DFT results

## manganese iron arsenide (MnFeAs) in F-43m, No. 216, Mg atom occupying a Mn lattice site, 1 of 8 replaced
r2SCAN+rVV10 results
remark: doubtful: the run may have ended in a false, metastable or unconverged electronic or spin state
DOS within ~0.4 eV of E_F: 0.662 states/eV per atom
degree of spin polarisation around E_F: -2.53 %
total magnetic moment per cell: 37.51 μB
largest atomic spin magnetic moment: 3.635 μB